Task: estimate the rev-vdW-DF2 result for the reaction Ir(EtCp)(cod)* → Ir(EtCp)* + cod* on Ir(211) precovered with 1.1 (EtCp) per nm² (1.82 nm² cell, cod: 1,5-cyclooctadiene) (remark: this method missed its lab check on clean surfaces' barriers; the layer rearranges into a higher form than its reference, and a lower one may exist; close to its periodic image, so may depend on the cell's size; the search may have missed a lower arrangement of the layer; the clean surface was searched harder than the layer; only an estimate, as no saddle converged).
Answer: ΔE_a,app (covered − clean), with gas-phase reference states 0.89 eV

Task: estimate the r2SCAN meta-GGA result for the F–Fe complex (Fᵢ–Fe_Ga) in wurtzite GaN (space group P6₃mc, hexagonal) (net spin 3 μB at charge +1 and 4 μB at charge 0, in a metastable form at charge +1) (remark: the same atoms are lower as another defect; the pair isn't bound at some charges; one charge would lose its carrier to a band; this method missed its lab check).
Answer: transition level ε(+1/0) measured from the VBM -0.06 eV and transition level ε(+1/0) measured down from the CBM 2.43 eV

Task: estimate the r2SCAN+rVV10 result for the band of the C-C stretch of CH bonded to two C and Ru (mixed with the bend of CH bonded to two C and Ru; the higher in wavenumber of 2 such; 2 modes per cell) at the reacting site after the step RuCp2 → Ru(C5H5)* + C5H5* on adsorbate-free Ta(110) (1.2 nm² cell) (remark: the product may have lower forms).
Answer: average length of the stretching bonds 1.423 Å, Cartesian interatomic force constant along the bond 27.8 eV/Å² and assigned motion's contribution to the vibrational band 79 %

Task: estimate the r2SCAN+rVV10 result for the band of the Si-N stretch of NH bonded to Hf and two Si (one mode per cell) at the reacting site after the step N-H* + Hf(NMe2)4 → N-Hf(NMe2)3* + HNMe2 on amorphous Si3N4 with 4.3 NH2 and 4.3 NH per nm² (1.2 nm² cell) (remark: not checked against measurements; one small patch, and a learned potential made the glass; the product may have lower forms).
Answer: surface-normal component of the infrared intensity per cell 7.1 km/mol

Task: estimate the B3LYP-D4/C-PCM result for the first transition state in the aqueous cleavage of the Si-H bond of SiH(NH2)2-H (a cluster model of hydrogen-rich nitride or polysilazane) by F⁻ (3 further explicit waters, etchant at 1 mol/L, associative path; at this point: Si-O forms and 2 H transfers).
Answer: d(Si–H) for the bond to the leaving group 1.493 Å, abs(ν_imag) 1030 cm⁻¹, Si···O distance for the bond being formed 1.937 Å and angle between the incoming and leaving groups at the reaction center 85 deg

Task: estimate the r2SCAN meta-GGA result for migration of the Ga interstitial in wurtzite BeO (path: the lowest for long-range travel within one plane, charge +1) (remark: a rival form or path lies close; not checked against measurements).
Answer: minimum eigenvalue of ΔP_ij = P_ij(saddle) − ⟨P_ij(ground state)⟩, averaged over orientations, P being the elastic dipole tensor (positive for expansion) -3.4 eV, middle eigenvalue of ΔP = P_saddle − ⟨P_ground state⟩, with ⟨ ⟩ the average over orientations (positive for lattice expansion) 2.9 eV and maximum eigenvalue of the elastic dipole difference P_saddle − ⟨P_gs⟩, with ⟨ ⟩ the average over orientations (positive = expansive) 12.5 eV

Q: What does r2SCAN meta-GGA give for the H interstitial at the Al-terminated θ-CuAl₂(001)–Ta-terminated WC-type TaN(0001) coincidence interphase boundary (one solute atom per 1.08 nm², matched at 3:15 surface cells, rotated by 15°, TaN strained by 0.1% and -3.7%) (remark: not checked against measurements; an idealized interface, with no sites tried inside the TaN; the host has moments that may be an artifact; the conductor would break within itself first; the fracture surfaces are metastable)?
A: The E_seg,FS (interstitial site in bulk CuAl₂, solute on the CuAl₂ fracture surface, negative if favourable) is -0.72 eV.

Task: estimate the r2SCAN meta-GGA result for Si on a Hf site at the (110) twin boundary of monoclinic HfO₂ (charge 0, one solute atom per 1.15 nm²) (remark: not checked against measurements; the cut leaves faces that lie above the crystal's plain ones).
Answer: solute-induced change in the work of separation per solute atom in the Rice-Wang model, solute staying where cleavage leaves it (negative = embrittling) -0.74 eV, change in work of separation per unit area (solute left in its as-cleaved position) -0.10 J m-2 and solute segregation energy to the free surface of HfO₂, substitutional bulk reference, no migration to another surface site after cleavage (negative favours segregation) -1.95 eV

Q: What does r2SCAN+rVV10//rev-vdW-DF2 give for SiH2I adsorbed on Si-terminated NbSi2(10-12) precovered with 16.3 F per nm² (1.53 nm² cell) (remark: the same calculation in rev-vdW-DF2 missed its lab check on clean surfaces; the surface itself rearranges; the layer rearranges into a higher form than its reference, and a lower one may exist; an adsorbed state may be short-lived; the layer has a lower arrangement that the search missed; may include a further rebuilding of the surface)?
A: The formation energy relative to SiH₄(g), HI(g) and H₂(g) is -0.37 eV.

Task: estimate the PW6B95-D3(BJ)//ωB97X-D3(BJ) result for the gas-phase silylation Cu(acac)2 + SiHCl₃ → Cu(SiCl₃)(acac) + Hacac (Hacac: acetylacetone (enol), acac: acetylacetonate) (remark: not checked against measurements).
Answer: enthalpy of the doublet transition state relative to the separated reactants at 298 K 125.8 kJ mol⁻¹

Task: estimate the HISS + transition-state theory with r2SCAN prefactors result for one Cl atom replacing one O atom in amorphous In-Ga-Zn oxide (In:Ga:Zn atomic ratio 5:1:6) (mean over sites) (remark: a learned potential made the glass; not checked against measurements; a lower hop is often missed; one hop doesn't show how mobile it is).
Answer: log10 of the lowest-barrier hop rate per second, charge +1, Cl moving to another site, at 100 °C -8.0, log10 of the lowest-barrier hop rate per second, charge +1, Cl moving to another site, at 250 °C -2.0 and log10 of the lowest-barrier hop rate per second, charge +1, Cl moving to another site, at 400 °C 1.4

Q: What does HSE06 hybrid DFT give for an In atom (bonded to 3 O at 2.11 to 2.25 Å and 1 Ga at 2.64 Å; 3.3 Å from the defect's centre; 6.2 Å into the amorphous InGaZnO4 from the other interface) at an O vacancy with added 2 H (charge +2; 5.1 Å into the amorphous InGaZnO4 from the interface) in a stack of amorphous HfO2 on amorphous InGaZnO4 (remark: one small model of the interface; includes a wider rearrangement of the stack; the passivant doesn't stay bonded at the defect)?
A: The net charge on In from ground-state IAO population analysis is 0.88 e.

Task: estimate the r2SCAN-D4/SMD//B3LYP-D4 result for the aqueous oxidation of the Si-Si bond of Si(OSiH3)(SiH3)(OH)-SiH3 (a cluster model of silicon with oxygen) by peracetic acid (3 further explicit waters, etchant at 1 mol/L, multistep oxidation) (remark: this method missed its lab check; no saddle was found, so a constrained structure stands in for it).
Answer: ΔG‡(TS1) vs. separated reactants (Si–O formation, 25 °C) 55.1 kJ mol⁻¹

Q: What does optB86b-vdW give for a bilayer of HfSSe (Se-Hf-S from the bottom) on HfSSe (S-Hf-Se from the bottom) midway between AbC AcB and AbC BaC stacking (sites lettered from the bottom, anions in capitals) (remark: not checked against measurements; sensitive to the choice of valence shells)?
A: The relative energy ΔE (reference: AbC AcB stacking) is 13.35 meV per unit cell and the vertical separation between the closest atomic planes of neighboring layers is 3.212 Å.

Q: What does r2SCAN+rVV10 give for the reaction O-InMe(dmp)* + H2O → O-In(OH)(dmp)* + CH4 (co-reactant's ligand exchange; following O-H* + InMe2(dmp) → O-InMe(dmp)* + CH4; the grafted In is bonded to one O of the surface; dmp = 3-dimethylaminopropyl) on hydroxylated α-cristobalite SiO₂(101) (single silanols, 4.9 OH/nm²) (1.63 nm² cell)?
A: The ZPE contribution to E_a (from the adsorbed state) is -0.14 eV, the ZPE contribution to the barrier height measured from the separated reactants is -0.01 eV, the ZPE(adsorbed pre-reaction complex) − ZPE(separated reactants) is 0.12 eV and the ΔE_ZPE of reaction, separated products minus separated reactants is 0.05 eV.

Task: estimate the RPBE result for Be (space group P63/mmc) (in shear on (0001) along [2-1-10], other stresses relaxed).
Answer: true shear stress τ at γ = 17.5% 18.7 GPa, true shear stress τ at γ = 19.2% 18.2 GPa and true shear stress τ at γ = 21% 17.0 GPa

Task: estimate the GGA-PBEsol result for an ordered alloy with Si on 1 of 8 N sites in AlN (space group P63mc) (wurtzite structure, neutral Al8N7Si cell of symmetry P3m1) (remark: may be of another magnetic state).
Answer: average cell edge a reduced to the host unit cell 3.207 Å and mean c lattice constant per host cell 5.217 Å

Q: What does r2SCAN meta-GGA give for GaSb (space group F4̄3m, cubic) (under a constant hydrostatic tension of 2 GPa, in tension along [111], other stresses relaxed, stress and strain counted from the hydrostatic state)?
A: The volume change at 13.8% tensile strain is 11.8 %, the volume change at 15% tensile strain is 13.0 %, the volume change at 15.6% tensile strain is 13.6 %, the volume change at 16.2% tensile strain is 14.3 % and the volume change at 17.5% tensile strain is 15.7 %.

Q: What does HSE06 hybrid DFT give for substitutional Cd on the As site (Cd_As) in monoclinic As₂Se₃ (on the 4e site with 3 Se neighbours at a mean 2.42 Å) (remark: not checked against measurements)?
A: The transition level ε(+1/−1) measured from the VBM is 0.69 eV and the transition level ε(+1/−1) measured down from the CBM is 1.35 eV.

Task: estimate the GGA-PBEsol result for polar o-HfO₂ with 12.5% of the cations replaced by Y and 3.12% of the O sites left vacant as compensation ((111) film at +2% biaxial strain, one quasi-random Hf28Y4O62 cell, uniform polarization reversal with oxygen crossing the cation planes, through Pbcm) (remark: the same calculation in r2SCAN+rVV10 missed its lab check; real films switch at far lower fields).
Answer: intrinsic coercive field from the maximum slope of the switching path, forward 22.9 MV/cm and theoretical intrinsic coercivity from the steepest slope of the polarization-reversal path, backward 30.5 MV/cm

Q: What does PBEsol on r2SCAN+rVV10 geometries give for an isolated slab with 6 metal-atom layers built from bulk P21/c ZrO₂ in the (1̄11) orientation (bare, doped with 2 Ga for Zr and 1 O vacancy per 44 Å² cell, dopants in the second cation layer) (remark: not checked against measurements)?
A: The solution energy per Ga from beta-Ga₂O₃, precipitating monoclinic ZrO₂ is 0.960 eV per Ga and the change in E_vac(dopant side) − E_vac(far side) due to doping is 0.11 eV.

Q: What does rev-vdW-DF2 give for MoCl₄* dissociation to MoCl₃* + Cl* on NH/Mo(110) with 7.1 NH species/nm² (1.12 nm² cell) (remark: the layer has a lower arrangement that the search missed; the layer rearranges into a higher form than its reference, and a lower one may exist; the search may have missed a lower arrangement of the layer)?
A: The Mo-Cl bond length in the transition state (breaking bond) is 3.19 Å and the ν‡ (magnitude of the imaginary frequency, fixed slab) is 50 cm⁻¹.

Q: What does r2SCAN+rVV10 + transition-state theory with a kT/h prefactor give for a dangling bond on an As atom back-bonded to two Ga atoms close to the As-terminated GaAs(001)/Al₂O₃ interface (0.7 Å into the GaAs from interface 1, the upper As-terminated (001) face of GaAs against Al2O3, total charge 0, reaction: As-H + H′2 → As-H′ + HH′) (remark: one path at one site in one model; an end point may not be fully relaxed; more than one step, with one saddle converged; not checked against measurements)?
A: The log₁₀ of the forward reaction rate (s⁻¹) including zero-point energy at 125 °C is 1.7 and the log₁₀ of the forward reaction rate (s⁻¹) including zero-point energy at 400 °C is 6.5.

Q: What does HSE06 hybrid DFT give for the vacancy–Ag complex (Va_Zn–Ag_Zn) in zincite (ZnO) (net spin 0 μB at charge -1 and 1 μB at charge -2) (remark: such barriers missed their lab check, and real ones can be far lower)?
A: The classical barrier for electron capture at charge state -1 (configuration-coordinate diagram) is 0.16 eV, the Marcus barrier for conduction-band electron capture by the -1 charge state is 0.19 eV, the ΔE_b for hole capture, q = -2 (classical, from potential energy curves along the configuration coordinate) is 0.21 eV and the E_b (Marcus), hole capture, q = -2 is 0.13 eV.